## HfF4 + HBr → HfBrF3 + HF (gas-phase protonolysis)
transition-state theory with Eckart tunneling on PW6B95-D3(BJ)//ωB97X-D3(BJ) results
remark: the same calculation in ωB97M-V missed its lab check on rates
log10 of the high-pressure-limit rate constant (cm³ molecule⁻¹ s⁻¹) at 100 °C: -15.4
log10 of the high-pressure-limit rate constant (cm³ molecule⁻¹ s⁻¹) at 200 °C: -14.8
log10 of the high-pressure-limit rate constant (cm³ molecule⁻¹ s⁻¹) at 300 °C: -14.4
log10 of the high-pressure-limit rate constant (cm³ molecule⁻¹ s⁻¹) at 400 °C: -14.1

## oxidative addition reaction CuI + N2H4 → Cu(NH2)2I in the gas phase
transition-state theory with Eckart tunneling on PBE0-D3(BJ)//ωB97X-D3(BJ) results
remark: the same calculation in ωB97M-V missed its lab check on rates; spin-contaminated; part of the path wasn't followed, so the barrier may be higher; may be far slower at low pressure; the pair may be trapped as a complex
log10 of the high-pressure-limit rate constant (cm³ molecule⁻¹ s⁻¹) at 100 °C: -15.8
log10 of the high-pressure-limit rate constant (cm³ molecule⁻¹ s⁻¹) at 200 °C: -15.3
log10 of the high-pressure-limit rate constant (cm³ molecule⁻¹ s⁻¹) at 300 °C: -15.0
log10 of the high-pressure-limit rate constant (cm³ molecule⁻¹ s⁻¹) at 400 °C: -14.7

## gas-phase abstraction Ti(N(CH3)2)3Cp + CH3 → Ti(CH3NCH2)(N(CH3)2)2Cp + CH4
transition-state theory with Eckart tunneling on PBE0-D3(BJ)//ωB97X-D3(BJ) results
remark: not checked against measurements
log10 of the high-pressure-limit rate constant (cm³ molecule⁻¹ s⁻¹) at 100 °C: -15.3
log10 of the high-pressure-limit rate constant (cm³ molecule⁻¹ s⁻¹) at 200 °C: -15.0
log10 of the high-pressure-limit rate constant (cm³ molecule⁻¹ s⁻¹) at 300 °C: -14.7
log10 of the high-pressure-limit rate constant (cm³ molecule⁻¹ s⁻¹) at 400 °C: -14.5

## the gas-phase ligand exchange SnH3(CH3) + AlH3 → SnH4 + AlH2(CH3)
transition-state theory with Eckart tunneling on CCSD(T)//ωB97X-D3(BJ) results
remark: not checked against measurements; its basis overbinds saddles with such heavy atoms, so the barrier is probably too low
log10 of the high-pressure-limit rate constant (cm³ molecule⁻¹ s⁻¹) at 100 °C: -19.9
log10 of the high-pressure-limit rate constant (cm³ molecule⁻¹ s⁻¹) at 200 °C: -18.4
log10 of the high-pressure-limit rate constant (cm³ molecule⁻¹ s⁻¹) at 300 °C: -17.5
log10 of the high-pressure-limit rate constant (cm³ molecule⁻¹ s⁻¹) at 400 °C: -16.8

## oxidative addition reaction Pt(CH3)2(CO)2 + CH3OH → PtH(CH3O)(CH3)2(CO)2 in the gas phase
transition-state theory with Eckart tunneling on PW6B95-D3(BJ)//ωB97X-D3(BJ) results
remark: the same calculation in ωB97M-V missed its lab check on rates; may be far slower at low pressure
log10 of the high-pressure-limit rate constant (cm³ molecule⁻¹ s⁻¹) at 100 °C: -54.3
log10 of the high-pressure-limit rate constant (cm³ molecule⁻¹ s⁻¹) at 200 °C: -46.1
log10 of the high-pressure-limit rate constant (cm³ molecule⁻¹ s⁻¹) at 300 °C: -40.6
log10 of the high-pressure-limit rate constant (cm³ molecule⁻¹ s⁻¹) at 400 °C: -36.7

## homogeneous gas reaction in which GeCl3CH2CH3 and Zn(C2H5)2 swap ligands to yield GeCl2(CH2CH3)2 and Zn(C2H5)Cl
transition-state theory with Eckart tunneling on ωB97M-V//ωB97X-D3(BJ) results
remark: not checked against measurements
log10 of the high-pressure-limit rate constant (cm³ molecule⁻¹ s⁻¹) at 100 °C: -26.3
log10 of the high-pressure-limit rate constant (cm³ molecule⁻¹ s⁻¹) at 200 °C: -24.3
log10 of the high-pressure-limit rate constant (cm³ molecule⁻¹ s⁻¹) at 300 °C: -22.9
log10 of the high-pressure-limit rate constant (cm³ molecule⁻¹ s⁻¹) at 400 °C: -21.9

## the gas-phase protolysis Ta(CH3O)2(OH)3 + H2O → Ta(CH3O)(OH)4 + CH3OH
transition-state theory with Eckart tunneling on r2SCAN-D4//ωB97X-D3(BJ) results
remark: the same calculation in ωB97M-V missed its lab check on rates; overstated, as the saddle lies below the reactants
log10 of the high-pressure-limit rate constant (cm³ molecule⁻¹ s⁻¹) at 100 °C: -12.5
log10 of the high-pressure-limit rate constant (cm³ molecule⁻¹ s⁻¹) at 200 °C: -12.8
log10 of the high-pressure-limit rate constant (cm³ molecule⁻¹ s⁻¹) at 300 °C: -12.9
log10 of the high-pressure-limit rate constant (cm³ molecule⁻¹ s⁻¹) at 400 °C: -12.9

## homogeneous gas reaction in which Ga(CH3)3 and SiCl(CH3)3 swap ligands to yield Ga(CH3)2Cl and Si(CH3)4
transition-state theory with Eckart tunneling on ωB97M-V//ωB97X-D3(BJ) results
remark: not checked against measurements
log10 of the high-pressure-limit rate constant (cm³ molecule⁻¹ s⁻¹) at 100 °C: -33.6
log10 of the high-pressure-limit rate constant (cm³ molecule⁻¹ s⁻¹) at 200 °C: -29.7
log10 of the high-pressure-limit rate constant (cm³ molecule⁻¹ s⁻¹) at 300 °C: -27.1
log10 of the high-pressure-limit rate constant (cm³ molecule⁻¹ s⁻¹) at 400 °C: -25.3

## abstraction reaction Ta(CH3)3Cl2 + GeH3 → Ta(CH3)3Cl + GeH3Cl in the gas phase
transition-state theory with Eckart tunneling on ωB97M-V//ωB97X-D3(BJ) results
remark: not checked against measurements; a structure keeps a stray imaginary mode; strong spin-orbit coupling is left out
log10 of the high-pressure-limit rate constant (cm³ molecule⁻¹ s⁻¹) at 100 °C: -17.0
log10 of the high-pressure-limit rate constant (cm³ molecule⁻¹ s⁻¹) at 200 °C: -16.3
log10 of the high-pressure-limit rate constant (cm³ molecule⁻¹ s⁻¹) at 300 °C: -15.8
log10 of the high-pressure-limit rate constant (cm³ molecule⁻¹ s⁻¹) at 400 °C: -15.4

## the gas-phase protolysis GeH3OH + H2O → GeH2(OH)2 + H2
transition-state theory with Eckart tunneling on PW6B95-D3(BJ)//ωB97X-D3(BJ) results
remark: the same calculation in ωB97M-V missed its lab check on rates
log10 of the high-pressure-limit rate constant (cm³ molecule⁻¹ s⁻¹) at 100 °C: -35.6
log10 of the high-pressure-limit rate constant (cm³ molecule⁻¹ s⁻¹) at 200 °C: -31.0
log10 of the high-pressure-limit rate constant (cm³ molecule⁻¹ s⁻¹) at 300 °C: -27.9
log10 of the high-pressure-limit rate constant (cm³ molecule⁻¹ s⁻¹) at 400 °C: -25.7

## oxidative addition reaction CuCl + GeH4 → CuH(GeH3)Cl in the gas phase
transition-state theory with Eckart tunneling on CCSD(T)//ωB97X-D3(BJ) results
remark: the same calculation in ωB97M-V missed its lab check on rates; a large T1 diagnostic; needs a change of spin, so may be far slower; may be far slower at low pressure; a path in another spin may be far faster; its basis overbinds saddles with such heavy atoms, so the barrier is probably too low
log10 of the high-pressure-limit rate constant (cm³ molecule⁻¹ s⁻¹) for the triplet pathway at 100 °C: -47.1
log10 of the high-pressure-limit rate constant (cm³ molecule⁻¹ s⁻¹) for the triplet pathway at 200 °C: -39.4
log10 of the high-pressure-limit rate constant (cm³ molecule⁻¹ s⁻¹) for the triplet pathway at 300 °C: -34.3
log10 of the high-pressure-limit rate constant (cm³ molecule⁻¹ s⁻¹) for the triplet pathway at 400 °C: -30.7

## gas-phase protolysis Pt(MeCp)(CH3)2(OH) + H2O → Pt(MeCp)(CH3)(OH)2 + CH4
transition-state theory with Eckart tunneling on ωB97M-V//ωB97X-D3(BJ) results
remark: this method missed its lab check on rates
log10 of the high-pressure-limit rate constant (cm³ molecule⁻¹ s⁻¹) at 100 °C: -37.8
log10 of the high-pressure-limit rate constant (cm³ molecule⁻¹ s⁻¹) at 200 °C: -32.9
log10 of the high-pressure-limit rate constant (cm³ molecule⁻¹ s⁻¹) at 300 °C: -29.6
log10 of the high-pressure-limit rate constant (cm³ molecule⁻¹ s⁻¹) at 400 °C: -27.2

## WBr5 + CH3CH2OH → W(CH3CH2O)Br4 + HBr (gas-phase protonolysis)
transition-state theory with Eckart tunneling on ωB97M-V//ωB97X-D3(BJ) results
remark: this method missed its lab check on rates; strong spin-orbit coupling is left out
log10 of the high-pressure-limit rate constant (cm³ molecule⁻¹ s⁻¹) at 100 °C: -14.0
log10 of the high-pressure-limit rate constant (cm³ molecule⁻¹ s⁻¹) at 200 °C: -14.3
log10 of the high-pressure-limit rate constant (cm³ molecule⁻¹ s⁻¹) at 300 °C: -14.4
log10 of the high-pressure-limit rate constant (cm³ molecule⁻¹ s⁻¹) at 400 °C: -14.5

## abstraction reaction Zn(CH3)2 + NH2 → Zn(CH2)(CH3) + NH3 in the gas phase
transition-state theory with Eckart tunneling on PBE0-D3(BJ)//ωB97X-D3(BJ) results
log10 of the high-pressure-limit rate constant (cm³ molecule⁻¹ s⁻¹) at 100 °C: -14.4
log10 of the high-pressure-limit rate constant (cm³ molecule⁻¹ s⁻¹) at 200 °C: -14.1
log10 of the high-pressure-limit rate constant (cm³ molecule⁻¹ s⁻¹) at 300 °C: -13.8
log10 of the high-pressure-limit rate constant (cm³ molecule⁻¹ s⁻¹) at 400 °C: -13.6

## gas-phase abstraction Rh(EtCp)(cod) + CH3 → Rh(cyclo[C(CH2CH2)CHCHCHCH])(cod) + CH4, cod: 1,5-cyclooctadiene
transition-state theory with Eckart tunneling on PBE0-D3(BJ)//ωB97X-D3(BJ) results
remark: not checked against measurements
log10 of the high-pressure-limit rate constant (cm³ molecule⁻¹ s⁻¹) at 100 °C: -18.4
log10 of the high-pressure-limit rate constant (cm³ molecule⁻¹ s⁻¹) at 200 °C: -17.6
log10 of the high-pressure-limit rate constant (cm³ molecule⁻¹ s⁻¹) at 300 °C: -16.9
log10 of the high-pressure-limit rate constant (cm³ molecule⁻¹ s⁻¹) at 400 °C: -16.4

## gas-phase oxidative addition Rh(EtCp)(CO) + HF → RhH(EtCp)F(CO)
transition-state theory with Eckart tunneling on r2SCAN-D4//ωB97X-D3(BJ) results
remark: the same calculation in ωB97M-V missed its lab check on rates; may be far slower at low pressure
log10 of the high-pressure-limit rate constant (cm³ molecule⁻¹ s⁻¹) at 100 °C: -11.1
log10 of the high-pressure-limit rate constant (cm³ molecule⁻¹ s⁻¹) at 200 °C: -11.6
log10 of the high-pressure-limit rate constant (cm³ molecule⁻¹ s⁻¹) at 300 °C: -11.9
log10 of the high-pressure-limit rate constant (cm³ molecule⁻¹ s⁻¹) at 400 °C: -12.1

## the gas-phase protolysis MoCp2Cl2 + N2H4 → Mo(NH2NH)CpCl2 + CpH
transition-state theory with Eckart tunneling on PW6B95-D3(BJ)//ωB97X-D3(BJ) results
remark: the same calculation in ωB97M-V missed its lab check on rates; needs a change of spin, so may be far slower; a far lower saddle may exist
log10 of the high-pressure-limit rate constant (cm³ molecule⁻¹ s⁻¹) for the triplet pathway at 100 °C: -28.2
log10 of the high-pressure-limit rate constant (cm³ molecule⁻¹ s⁻¹) for the triplet pathway at 200 °C: -25.3
log10 of the high-pressure-limit rate constant (cm³ molecule⁻¹ s⁻¹) for the triplet pathway at 300 °C: -23.4
log10 of the high-pressure-limit rate constant (cm³ molecule⁻¹ s⁻¹) for the triplet pathway at 400 °C: -22.0

## gas-phase SiH4 addition to Mo((CH3)3CN)2(N(CH3)2)2 forming Mo((CH3)3CNH)((CH3)3CN)(N(CH3)2)2(SiH3)
transition-state theory with Eckart tunneling on PW6B95-D3(BJ)//ωB97X-D3(BJ) results
remark: not checked against measurements; may be far slower at low pressure
log10 of the high-pressure-limit rate constant (cm³ molecule⁻¹ s⁻¹) at 100 °C: -37.2
log10 of the high-pressure-limit rate constant (cm³ molecule⁻¹ s⁻¹) at 200 °C: -32.2
log10 of the high-pressure-limit rate constant (cm³ molecule⁻¹ s⁻¹) at 300 °C: -28.9
log10 of the high-pressure-limit rate constant (cm³ molecule⁻¹ s⁻¹) at 400 °C: -26.6

## MoCl2F2 + HF → MoClF3 + HCl (gas-phase protonolysis)
transition-state theory with Eckart tunneling on r2SCAN-D4//ωB97X-D3(BJ) results
remark: the same calculation in ωB97M-V missed its lab check on rates
log10 of the high-pressure-limit rate constant (cm³ molecule⁻¹ s⁻¹) at 100 °C: -18.2
log10 of the high-pressure-limit rate constant (cm³ molecule⁻¹ s⁻¹) at 200 °C: -17.1
log10 of the high-pressure-limit rate constant (cm³ molecule⁻¹ s⁻¹) at 300 °C: -16.4
log10 of the high-pressure-limit rate constant (cm³ molecule⁻¹ s⁻¹) at 400 °C: -15.8

## the gas-phase abstraction RhH(CO)4 + Br → Rh(CO)4 + HBr
transition-state theory with Eckart tunneling on ωB97M-V//ωB97X-D3(BJ) results
remark: not checked against measurements; in ωB97M-V at 300 °C it's limited by collisions, so only an upper bound; overstated, as the saddle lies below the reactants
log10 of the high-pressure-limit rate constant (cm³ molecule⁻¹ s⁻¹) at 100 °C: -9.5
log10 of the high-pressure-limit rate constant (cm³ molecule⁻¹ s⁻¹) at 200 °C: -9.5
log10 of the high-pressure-limit rate constant (cm³ molecule⁻¹ s⁻¹) at 300 °C: -9.6
log10 of the high-pressure-limit rate constant (cm³ molecule⁻¹ s⁻¹) at 400 °C: -9.7

## gas-phase ligand exchange Ir(acac)(cod) + AlCl3 → Ir(cod)Cl + Al(acac)Cl2, acac: acetylacetonate, cod: 1,5-cyclooctadiene
transition-state theory with Eckart tunneling on PW6B95-D3(BJ)//ωB97X-D3(BJ) results
remark: not checked against measurements; a lower saddle may exist; overstated, as the saddle lies below the reactants
log10 of the high-pressure-limit rate constant (cm³ molecule⁻¹ s⁻¹) at 100 °C: -12.7
log10 of the high-pressure-limit rate constant (cm³ molecule⁻¹ s⁻¹) at 200 °C: -13.3
log10 of the high-pressure-limit rate constant (cm³ molecule⁻¹ s⁻¹) at 300 °C: -13.7
log10 of the high-pressure-limit rate constant (cm³ molecule⁻¹ s⁻¹) at 400 °C: -13.9

## the gas-phase silylation Ta(CH3O)5 + Si2H6 → Ta(CH3O)4(SiH3) + SiH3OCH3
transition-state theory with Eckart tunneling on ωB97M-V//ωB97X-D3(BJ) results
remark: not checked against measurements
log10 of the high-pressure-limit rate constant (cm³ molecule⁻¹ s⁻¹) at 100 °C: -27.1
log10 of the high-pressure-limit rate constant (cm³ molecule⁻¹ s⁻¹) at 200 °C: -24.7
log10 of the high-pressure-limit rate constant (cm³ molecule⁻¹ s⁻¹) at 300 °C: -23.1
log10 of the high-pressure-limit rate constant (cm³ molecule⁻¹ s⁻¹) at 400 °C: -22.0

## gas-phase ligand exchange Cu(dmap)2 + SiH2Cl2 → CuH(dmap) + SiHCl2OCH(CH2N(CH3)2)(CH3), dmap: 1-dimethylamino-2-propoxide
transition-state theory with Eckart tunneling on PBE0-D3(BJ)//ωB97X-D3(BJ) results
remark: not checked against measurements; overstated, as the saddle lies below the reactants
log10 of the high-pressure-limit rate constant (cm³ molecule⁻¹ s⁻¹) at 100 °C: -11.5
log10 of the high-pressure-limit rate constant (cm³ molecule⁻¹ s⁻¹) at 200 °C: -12.5
log10 of the high-pressure-limit rate constant (cm³ molecule⁻¹ s⁻¹) at 300 °C: -13.2
log10 of the high-pressure-limit rate constant (cm³ molecule⁻¹ s⁻¹) at 400 °C: -13.7

## gas-phase protolysis MoH2(EtCp)2 + CH3OH → MoH(CH3O)(EtCp)2 + H2
transition-state theory with Eckart tunneling on ωB97M-V//ωB97X-D3(BJ) results
remark: this method missed its lab check on rates
log10 of the high-pressure-limit rate constant (cm³ molecule⁻¹ s⁻¹) at 100 °C: -46.2
log10 of the high-pressure-limit rate constant (cm³ molecule⁻¹ s⁻¹) at 200 °C: -39.6
log10 of the high-pressure-limit rate constant (cm³ molecule⁻¹ s⁻¹) at 300 °C: -35.2
log10 of the high-pressure-limit rate constant (cm³ molecule⁻¹ s⁻¹) at 400 °C: -32.1